Calculated properties

MACE-MPA-0 (machine-learned potential) run on Al5 Co2 Ni2 Rh1 (P4/mmm), (110) facet, 4.0 Å thin film finished: surface energy = 1.89 J/m²
GGA-PBEsol run on Ba2SrNb2O8 (R-3m) finished: electron effective mass = 0.43 electron masses
r2SCAN+SOC run on Pd5 Si1 Ti1 (P4/mmm), neutral Pd interstitial, 28-atom supercell, elemental reference states (remark: doubtful: it includes the strain energy of another functional's geometry) finished: formation energy = 1.39 eV
HSE run on Ti2MoP2 (P4/mbm) finished: density of states within about 0.4 eV of the Fermi level = 0.421 states/eV per atom, shear modulus (Hill average) = 117.7 GPa, Young's modulus (Hill average) = 294.0 GPa, elastic constant C11 = 352.2 GPa, elastic constant C12 = 102.6 GPa, elastic constant C13 = 135.4 GPa
r2SCAN+D3(BJ)+SOC run on Ga1 La1 Rh1 (P4/nmm), (100) facet, 8.6 Å thin film finished: work function = 3.23 eV
TM run on As1 Hf2 P1 (R3m), neutral C interstitial, 52-atom host supercell finished: density of states within about 0.4 eV of the Fermi level = 0.216 states/eV per atom
HISS run on Mo4 Nb2 W1 (Fmm2), (100) facet, 4.7 Å thin film finished: theoretical band gap = 0.00 eV
r2SCAN+D3(BJ)-ATM+SOC run on Ta2W3Mo2 (C2/m), neutral W vacancy (8-fold site), 28-atom cell, from the pure elements (remark: doubtful: it includes the strain energy of another functional's geometry) finished: formation energy = 4.26 eV
r2SCAN+D3(BJ)-ATM run on SrAg2Al5 (Immm), Cu substituting for Ag, 1 in 8 finished: density of states within about 0.4 eV of the Fermi level = 0.267 states/eV per atom
LAK run on Al1 In2 Sc3 (P4/mmm), neutral Sc-on-In antisite defect, 24-atom supercell, elemental reference states (remark: doubtful: it includes the strain energy of another functional's geometry) finished: formation energy = 0.87 eV
GGA-PBEsol run on Ag1 Cl3 K1 (C2/c), neutral vacancy on the Cl sublattice (2-fold site), 30-atom host supercell finished: largest spin moment on one atom = 0.219 μB
r²SCAN run on Ca1 Fe2 P1 Si1 (I4mm), (100) facet, 3.9 Å thin film finished: magnetic moment = 0.90 μB per atom
r2SCAN+SOC run on C2 Ti1 Zr2 (C2/m), (010) facet, 7.0 Å thin film finished: work function = 3.68 eV
r²SCAN run on Zr2NbAu (P4/mmm), neutral Nb vacancy, 32-atom cell finished: mean outward shift of the defect site's first shell of neighbours = -0.097 Å, largest shift of a host atom = 0.097 Å
GGA-PBEsol run on Ga3 Se4 (P-43m), neutral vacancy on the Se sublattice, 28-atom host supercell finished: density of states within about 0.4 eV of the Fermi level = 0.066 states/eV per atom
r²SCAN run on La3GeN (C2/m), neutral La vacancy (14-fold site), 30-atom cell, from the pure elements finished: formation energy = 1.07 eV
r²SCAN run on Ba2 Li1 O6 Os1 (Fm-3m), neutral vacancy on the Li sublattice, 40-atom host supercell finished: mean outward shift of the defect site's first shell of neighbours = 0.052 Å, largest shift of a host atom = 0.052 Å
GGA-PBEsol run on Cu2 Pt1, (001) surface slab, t ≈ 11 Å, outermost Cu atoms replaced with Ag finished: mean distance to the nearest neighbour = 2.580 Å, height between the outermost atoms = 9.856 Å, distance from a replaced site to the nearest atom of the rest of the film = 2.636 Å
r²SCAN run on Sr2Au3Sn4Ge (C222), Pt substituting for Au (5-fold site), 1 in 9 finished: lattice constant a = 6.715 Å, lattice constant b = 6.678 Å, lattice constant c = 11.26 Å, mean distance from the doped site to its 5 nearest neighbours = 2.681 Å, change in volume per atom = -0.797 %
r²SCAN run on CdHg4SeTe4 (Imm2), (010) surface, 9.1 Å film finished: electron affinity = 4.33 eV
r²SCAN run on Cu1 Si1 Zr1 (Pnma), (001) facet, 10.8 Å thin film finished: work function = 3.36 eV
HSEsol run on PtGe2 (Pnnm), (110) surface, 4.2 Å film finished: theoretical band gap = 0.00 eV; vs observed: bulk PtGe2 (Pnnm): band gap = 0 eV (metallic, no gap)
r2SCAN+D3(BJ) run on mitrofanovite Pt3Te4 (R-3m), B substitutional on Te (site 2 of 2), 1 in every 16 substituted finished: substitution energy = 2.07 eV
MACE-MPA-0+D3(BJ) (machine-learned potential) run on Pt2 S10 Sn3 (C2/m), Br substitutional on S (site 1 of 5), 1 in every 30 substituted finished: substitution energy = -0.19 eV